a Si dangling bond (backed by one Ge, one O and one Si) with B in place of the Si near the interface of HfO2/SiO2 on Si0.5Ge0.5(001) strained to Si, 0.6 Å into the Si0.5Ge0.5 from interface 1, the upper (001) face of Si0.5Ge0.5 against SiO2 by r2SCAN (remark: one site in one model; not checked against measurements) -> passivation reaction energy (negative if exothermic) exchanging atoms with α-rhombohedral B and Si (Fermi level at mid-gap of Si0.5Ge0.5) -0.30 eV